First-principles data

HfPt3S3Te4Se, 2D sheet by PBEsol → energy of mixing from HfPt3S3Se5 and HfPt3S3Te5 as such sheets 9.125 meV/atom